Computed values

r²SCAN+rVV10 run on individual Cl atom on an uncovered GaN(10-10) substrate (remark: this method missed its lab check on barriers) finished: hopping diffusion barrier in the second easiest direction = 1.607 eV
rev-vdW-DF2 run on individual Cr atom on an uncovered InAs(110) substrate (remark: the same calculation in r2SCAN+rVV10 missed its lab check on barriers; the adatom is metastable, as it's lower once it enters or rearranges the surface; it may sink or react before it hops; it lies within the top layers, so is no ordinary adatom; the saddle lies beneath the surface) finished: hopping diffusion barrier in the second easiest direction = 0.436 eV
RPBE run on W adatom on Rh(110) (remark: the same calculation in r2SCAN+rVV10 missed its lab check on barriers; the adatom is metastable, as it's lower once it enters or rearranges the surface) finished: hopping diffusion barrier in the second easiest direction = 2.105 eV, barrier for exchange with a surface atom = 0.401 eV
rev-vdW-DF2 run on individual S atom on an uncovered InP(110) substrate (remark: the same calculation in r2SCAN+rVV10 missed its lab check on barriers; probably depends on the cell's size) finished: hopping diffusion barrier in the second easiest direction = 0.826 eV